Calculated properties

- solid Al2(C5H12N2)(Me)4, molecular crystal, space group P2/c, 2 formula units per primitive cell: rev-vdW-DF2 d_avg(Al–C) 2.004 Å, d_avg(Al–N) 2.051 Å, minimum intermolecular H–H distance 2.26 Å, minimum intermolecular C–H distance 3.00 Å, minimum intermolecular C–C distance 3.77 Å, minimum intermolecular Al–Al distance 4.12 Å